Simulation summary

Task: estimate the r2SCAN result for SiC [Iba2].
Answer: C–neighbour distance averaged over the 4 closest atoms 1.863 Å

Q: What does PBE give for Si-site Sn (Sn_{Si}) (next to 1 Co, 3 Si and 3 V) in trigonal VCo2Si6 [P-3m1] (1 in 24)?
A: The density of states within about 0.4 eV of the Fermi energy is 0.487 states/eV per atom.

Task: estimate the RPBE+D3 result for tetragonal Li3PSe4 (100) [I-42m] (11.9 Å film).
Answer: ionization potential 5.27 eV

Q: What does LDA give for ScInGe2O7 [C2]?
A: The ΔHf is -2.39 eV/atom.